Pd4AgGa (Cmmm, no. 65) | DFT (PBEsol) | Debye temperature (elastic) 271.3 K